Computed values

| Compound | Symmetry | Case | Theory | Remark | Result |
|---|---|---|---|---|---|
| bare Ru(0001) | - | band of the C-H stretch of CH3 bonded to N (the 3rd highest in wavenumber of 4 such; 3 modes per cell) at the reacting site after the step Ti(NMe2)4 → Ti(NMe2)3* + NMe2*, 1.0 nm² cell | r2SCAN+rVV10 | not checked against measurements; the product may have lower forms | infrared intensity (per cell, field normal to the surface) 0.1 km/mol |
| OH on δ-Ni2Si(100) in the b < a < c setting, Ni-terminated, precovered with Si (13.4 nm⁻²) | - | slab cell with a surface area of 1.05 nm² | rev-vdW-DF2 | this method missed its lab check on clean surfaces; the surface itself rearranges | formation energy (against H2O(g) and H2(g)) -1.49 eV; change in adsorption energy from the clean surface (positive if weaker) -0.83 eV |
| Y at the bcc Mo Σ9 (221)[1-10] symmetric tilt GB | - | one impurity atom per 0.89 nm² | RPBE | only its sign in r2SCAN was checked against measurements | Rice-Wang change in the work of separation per solute atom (negative if embrittling) (solute left where the cleavage finds it) -0.33 eV |
| zinc-blende InP | F-43m | Ga on P's site, charge +3, spin 1/2, about Cs symmetry | DD-PBE0 on HSE06 geometries | this charge is never the stable one | net spin on all the Ga atoms 0.27 electrons; net spin on all the In atoms 0.34 electrons; net spin on all the P atoms 0.39 electrons |
| Zn0.67Mg0.33O (wurtzite), Al content 12.5% of cation sites, compensating cation vacancies 6.25% of cation sites | - | fully relaxed, one Zn23Mg16Al6O48 SQS, uniform switching through the layered hexagonal (P6_3/mmc) structure | r2SCAN+rVV10 | this method missed its lab check; real films switch at far lower fields | intrinsic coercive field from the path's steepest slope (forward) 9.1 MV/cm; intrinsic coercive field from the path's steepest slope (backward) 8.4 MV/cm |
| a-LaAlO3 | - | reaction La-O + CH3OH → La-OCH3 + H-O of one molecule with one La-O bond, attack at La in 6-fold O coordination, breaking a typical 2.68 Å bond to O, which has 1 Al and 3 La nearest neighbors and bond angles of 92°, 100° and 141° with that bond | PBE0-D3(BJ) on r2SCAN+rVV10 geometries | a learned potential made the glass | calculated gap of the cell at Γ (before the molecule comes) 5.87 eV; calculated gap of the cell at Γ (with the molecule beside it, before it reacts) 5.71 eV |
| Cu | Fm-3m, No. 225 | decohesion at a (100) layer of chromium atoms substituting for copper, Cr at the cleaved surface after relaxation, Cr areal density 3.92 nm⁻², i.e. 1 per 4 in-plane primitive cells, uncharged cell, interlayer spacing 1.79 Å at the cut | DFT-r2SCAN | - | work function (of the face with Cr) 4.34 eV |
| amorphous InGaZnO4 with 6.9 OH per nm² | - | band of the antisymmetric Si-Cl stretch of Cl bonded to Si (3 modes per cell) at the reacting site before the step O-Si(SiCl3)Cl2* + H2O → O-Si(SiCl3)Cl(OH)* + HCl (earlier: Si2Cl6 binds at O-H and loses Cl as HCl; SiCl3 = trichlorosilyl), 1.2 nm² cell | DFT-PBEsol | not checked against measurements; one small patch, and a learned potential made the glass; rough, from few k-points | infrared intensity (per cell, summed over both in-plane directions) 310 km/mol |
| OH/NH-terminated β-Si3N4(0001) (6.0 OH nm⁻², 6.0 NH nm⁻²) | - | band of the N-H stretch of hydrogen-bonded NH bonded to two Si (one mode per cell) at the reacting site before the step O-H* + SiMe3(NMe2) → O-SiMe3* + HNMe2, 1.5 nm² per periodic cell | r2SCAN+rVV10 | not checked against measurements | infrared intensity (per cell, field normal to the surface) 10 km/mol |
| alpha-quartz SiO2 | P3221, No. 154 | S_O-Hf_Si associate, charge +1, spin 1/2, about C1 symmetry, nucleus: Hf with 5 O at 1.89 to 2.54 Å and 1 S at 2.74 Å, part of the defect, 2.74 Å from the atom with the most spin | r2SCAN on HSE06 geometries | - | net spin on the atom (in its Voronoi cell) -0.011 electrons |
| rhombohedral AlF3 | - | point defect Cr_i | DFT-HSE06 | a lower state may be missing; less sure for a partly filled d or f shell; a charge may not be stable; the host's gap may be too narrow; the guest may have taken a host atom's site; this method missed its lab check | transition level below conduction band (-1/-2) 0.02 eV |
| monoclinic Ga2O3 | - | Ca_Ga-Be_Ga associate, most favourable atomic arrangement for each defect charge | DD-r2SCAN | the supercell may bias an open shell's anisotropy; not checked against measurements | lowest principal value of the elastic dipole (positive if it expands the crystal) (charge -1, Fermi level at the valence band top) 2.7 eV; middle principal value of the elastic dipole (positive if it expands the crystal) (charge -1, Fermi level at the valence band top) 6.4 eV; highest principal value of the elastic dipole (positive if it expands the crystal) (charge -1, Fermi level at the valence band top) 9.0 eV |
| elementary step Al(N(CH3)2)Cl2* → Cl* + Al(N(CH3)2)Cl* on the Al termination of Ni2Al3(10-11) | - | - | harmonic transition-state theory on r2SCAN+rVV10//rev-vdW-DF2 | the same calculation in rev-vdW-DF2 missed its lab check on barriers | log10 of the forward rate constant in s⁻¹ (200 °C) 8.8; log10 of the forward rate constant in s⁻¹ (300 °C) 9.5; log10 of the forward rate constant in s⁻¹ (400 °C) 10.1; log10 of the backward rate constant in s⁻¹ (300 °C, per site at unit coverages) 8.9; log10 of the reaction probability per collision from the gas (300 °C) 0.0 |
| gas-phase reaction H2O + SiCl(OSiH3)3 → HCl + Si(OH)(OSiH3)3 | - | second reactant: a molecular model of a chloride; surface modeled: silica | transition-state theory with Eckart tunneling on ωB97M-V//ωB97X-D3(BJ) | not checked against measurements | log10 of the rate constant in cm³ molecule⁻¹ s⁻¹ (100 °C, high-pressure limit) -24.7; log10 of the rate constant in cm³ molecule⁻¹ s⁻¹ (200 °C, high-pressure limit) -22.5; log10 of the rate constant in cm³ molecule⁻¹ s⁻¹ (300 °C, high-pressure limit) -21.0; log10 of the rate constant in cm³ molecule⁻¹ s⁻¹ (400 °C, high-pressure limit) -19.9 |
| hydroxylated monoclinic HfO2(-111), with 2.3 terminal OH and 2.3 bridging OH per nm² | - | Cl atom (bonded to W, and to Hf of the surface; one of 3 alike) of intact adsorbed WCl6, coverage 0.76 per nm² | r2SCAN+rVV10 | at best metastable, as a reacted form is lower; a bond of the surface opens | bond length Cl-W 2.41 Å; bond length Cl-Hf (to the surface) 2.79 Å; height above the adsorbate-free surface's top heavy atom 0.8 Å |
| polar orthorhombic (Pca21) ZrO2 with Si on 3.12% of the cation sites and Sn on 3.12% of the cation sites | - | stress-free, one quasi-random Zr30SiSnO64 cell, uniform polarization reversal with the polar and spacer layers swapping roles | HSE06 on r2SCAN+rVV10 geometries | - | calculated band gap (at the transition state) 5.47 eV |
| GaAs | - | Si_Ga-O_As associate, charge +2, Cs symmetry, local vibrational mode: the 3rd highest of 4 | DFT-r2SCAN | - | harmonic wavenumber 394 cm-1; harmonic wavenumber (64-site cell, one k-point) 399 cm-1; harmonic wavenumber (³⁰Si in place of ²⁸Si at the defect's Si) 388 cm-1; harmonic wavenumber (¹⁸O in place of ¹⁶O at the defect's O) 384 cm-1 |
| reaction Rh(acac)(cod)* → Rh(CH3C(O)CHC(CH2)O)(cod)* + H* on Rh(211) precovered with 5.6 CH3 per nm² | - | 1.78 nm² cell, acac: acetylacetonate, cod: 1,5-cyclooctadiene | harmonic transition-state theory on optB88-vdW//rev-vdW-DF2 | the same calculation in rev-vdW-DF2 missed its lab check on clean surfaces' barriers; may be too fast, as any rise to the separated fragments isn't counted | log10 of the forward rate constant in s⁻¹ (200 °C) 3.7; log10 of the forward rate constant in s⁻¹ (300 °C) 5.2; log10 of the forward rate constant in s⁻¹ (400 °C) 6.3; log10 of the reaction probability per collision from the gas (300 °C, if the layer doesn't block it) -4.7 |
| amorphous 2:3:1 indium-gallium-zinc oxide | - | Ga atom (bonded to 5 O; 3.12 Å from the defect) at interstitial H (charge -1; as H on metal; nearest metals In at 1.9 Å, In at 1.9 Å, In at 2.8 Å, Ga at 3.0 Å and Ga at 3.1 Å) | LAK on r2SCAN geometries | such values missed their lab check; a learned potential made the glass; usually not the lowest form at this charge; includes a lasting rearrangement of the glass | quadrupole coupling C_Q of ⁷¹Ga 11.6 MHz |
| Si dangling bond (backed by three O) with added H near the interface of SiO2 on Si(001) under 1.5% biaxial compression | - | z = 3.3 Å into amorphous SiO2, with z = 0 at interface 2 | DFT-r2SCAN | one site in one model; a lower structure may be missing; the same calculation in HSE06 missed its lab check | binding energy (positive if bound) relative to a free H atom (charge 0 before and after) 4.20 eV; binding energy (positive if bound) relative to a free H atom (Fermi level at the VBM of Si) 4.20 eV; binding energy (positive if bound) relative to a free H atom (Fermi level at mid-gap of Si) 4.20 eV; binding energy (positive if bound) relative to a free H atom (Fermi level at the CBM of Si) 4.20 eV |
| Ta | Im-3m, No. 229 | random distribution of Cu on the Ta sublattice, 3.0 defects per 100 lattice sites | r2SCAN on PBEsol geometries | - | density of states at the Fermi level 1.1 states/(eV atom) |
| gaseous Rh(C2H5)Cl3I | - | - | PBE0-D3(BJ)//ωB97X-D3(BJ) | a species has a lower, rearranged form | energy of the singlet relative to the triplet 25.0 kJ/mol |
| gaseous SiMe3(NEtMe) | - | name: (ethylmethylamino)trimethylsilane | binary-encounter-Bethe (BEB) theory on G0W0 levels//ωB97X-D3(BJ) | not checked against measurements | total electron-impact ionization cross section at 10 eV 0.307 Å²; total electron-impact ionization cross section at 12 eV 0.934 Å²; total electron-impact ionization cross section at 15 eV 3.24 Å²; total electron-impact ionization cross section at 20 eV 9.02 Å²; total electron-impact ionization cross section at 30 eV 17.2 Å²; total electron-impact ionization cross section at 50 eV 23.6 Å² |
| clean AlN(10-10) slab | - | C atom (bonded to 2 F and C) of intact adsorbed hexafluorobutadiene, adsorbate coverage of 1.08 per nm² | HSE06 ΔSCF on r2SCAN+rVV10 geometries | not checked against measurements; at best metastable, as a reacted form is lower; less sure, as electrons probably drifted into a level that the hole pulls down | core-level C 1s binding-energy shift (relative to C bonded to 2 F and C in gaseous C4F6) -1.36 eV |
| NbN | Fm-3m, No. 225 | (110) equi-biaxial tensile straining with free Poisson relaxation perpendicular to the plane | DFT-r2SCAN | in r2SCAN the structure is unstable, or nearly so, even before it's strained | mean in-plane true stress (at 0.8% biaxial strain) 3.78 GPa; mean in-plane true stress (at 2% biaxial strain) 9.51 GPa; mean in-plane true stress (at 4% biaxial strain) 17.8 GPa; mean in-plane true stress (at 6% biaxial strain) 23.7 GPa; mean in-plane true stress (at 7% biaxial strain) 25.8 GPa; mean in-plane true stress (at 7.5% biaxial strain) 26.2 GPa |
| oxygen vacancy with incorporated fluorine near the interface between amorphous HfO2 and the amorphous SiO2 beneath it | - | z = 2.7 Å into amorphous HfO2, with z = 0 at interface 1 | DFT-r2SCAN | one site in one model; includes a wider rearrangement of the stack; a lower structure may be missing; not checked against measurements | binding energy (positive if bound) relative to a free F atom (Fermi level at the VBM of amorphous HfO2) 3.62 eV; binding energy (positive if bound) relative to a free F atom (Fermi level at mid-gap of amorphous HfO2) 5.84 eV |
| clean W(110) surface | - | N atom (bonded to 2 C and Sn, and to W of the surface; one of 2 alike) of intact adsorbed Sn(NMe2)4, adsorbate coverage of 0.88 per nm² | r2SCAN ΔSCF on r2SCAN+rVV10 geometries | not checked against measurements; at best metastable, as a reacted form is lower | core-level N 1s binding-energy shift (relative to N bonded to 2 C and Sn in gaseous Sn(NMe2)4, after adding the adsorbate-free surface's work function) -0.39 eV; initial-state part of the N 1s shift (relative to N bonded to 2 C and Sn in gaseous Sn(NMe2)4, after adding the adsorbate-free surface's work function) 1.97 eV; final-state (screening) part of the N 1s shift (relative to N bonded to 2 C and Sn in gaseous Sn(NMe2)4, after adding the adsorbate-free surface's work function) -2.36 eV |
| trimethylchlorosilane adsorbed on clean IrO2(110) | - | adsorbed as the whole molecule, 0.83 per square nanometre | vdW-DF2 | the thin slab distorts; at best metastable, as a reacted form is lower in r2SCAN+rVV10 | shortest bond from adsorbate Cl to surface Ir 2.54 Å |
| V_O defect in the interface region of HfO2 on Ge(001) | - | 0.4 Å into the amorphous HfO2 from interface 1, the upper (001) face of Ge against HfO2, at a site bonded to 2 Ge + 1 Hf | HISS | one site in one model; one charge is only metastable; includes a wider rearrangement of the stack; the same calculation in HSE06 missed its lab check | transition level above valence band of Ge (0/-1) 1.48 eV |
| 4H-SiC | - | F_i-S_C associate, 4H polytype, charge +1, Cs symmetry, atom: the defect's F, with 3 Si, 1 S and 5 C as neighbours | DFT-r2SCAN | further local modes may be missing | on-site force constant (stiffest axis, with all other atoms held) 14.1 eV/Å²; on-site force constant (middle axis, with all other atoms held) 14.0 eV/Å²; on-site force constant (softest axis, with all other atoms held) 13.6 eV/Å² |
| monoclinic ZrO2 | - | La_Zr-F_O associate, charge +1, spin 1/2, on the O site with 3 Zr at a mean 2.09 Å, about C1 symmetry, nucleus: Zr with 7 O at 2.03 to 2.47 Å, 2.06 Å from the atom with the most spin | PBEsol on HSE06 geometries | a lower, rearranged state exists; the isotropic part is numerically unsure by about 3 MHz; the isotropic part lacks core polarization | isotropic ⁹¹Zr hyperfine coupling a 9.11 MHz |
| bare C54-TiSi2(001) | - | O atom (bonded to 2 Si and Ti of the surface) of reacted W(CO)6 (split into C6O5W (on Si and Ti) and O (on Si and Ti)), coverage 0.64 per nm² | RPBE ΔSCF on r2SCAN+rVV10 geometries | its lab check passed, but had no case like this; the thin slab distorts; the surface is metastable, as it has a lower form; other products may be lower | core-level O 1s binding energy (from the Fermi level, calibrated to one measured line) 531.22 eV |